Computed values

[PBEsol] Al4HfZrC5 (R3m, #160), neutral vacant C site (site 1 of 5), 33-atom cell, from the pure elements: ΔE_f = 0.92 eV
[PET-OMat-S (machine-learned potential)] SiGe (P2_1, #4), neutral vacant Ge site (site 1 of 8), 32-atom cell, Ge-rich: ΔE_f = 2.70 eV
[MACE-MPA-0 (machine-learned potential)] MgTiO3 (C2/m), neutral O vacancy (5-fold site), 30-atom cell, from the pure elements: ΔE_f = 5.69 eV
[WC] WMoAl10 (P312, #149), neutral W antisite on the Al site (site 5 of 5), 36-atom cell, from the pure elements (remark: doubtful: it includes the strain energy of another functional's geometry): ΔE_f = 1.09 eV
[SevenNet-l3i5 (machine-learned potential)] BN (P-6m2, #187), neutral vacant N site (site 2 of 2), 36-atom cell, N-rich (remark: doubtful: it includes the strain energy of another functional's geometry): ΔE_f = 6.75 eV
[SCAN] BaCu2Se2 (I4/mmm, #139), neutral interstitial Se, 25-atom cell, from the pure elements (remark: doubtful: it includes the strain energy of another functional's geometry): ΔE_f = 2.17 eV
[MACE-MPA-0 (machine-learned potential)] Al3InP2Sb2 (P1, #1), neutral P antisite on the Sb site (next to 4 Al), 32-atom cell, from the pure elements: ΔE_f = -0.61 eV
[PBEsol] GaSe, neutral vacant Ga site in a sheet, under -0.8% of biaxial strain in its plane, 36-atom cell, Ga-rich: ΔE_f = 2.74 eV
[PBEsol] TaWMoN3 (R3, #146), neutral Mo antisite on the Ta site, 24-atom cell, from the pure elements: ΔE_f = 1.61 eV
[PET-OMAD-S (machine-learned potential)] 6H-ZnS, neutral vacant S site (site 2 of 3), 36-atom cell, Zn-rich: ΔE_f = 2.04 eV
[WC] CaMg2 (P6_3/mmc, #194), neutral Mg antisite on the Ca site, 36-atom cell, Mg-rich (remark: doubtful: it includes the strain energy of another functional's geometry): ΔE_f = 0.28 eV
[PET-OMAD-S (machine-learned potential)] Nb2S3Se (P3m1, #156), neutral vacant S site (site 2 of 3), 24-atom cell, from the pure elements (remark: doubtful: it includes the strain energy of another functional's geometry): ΔE_f = 2.93 eV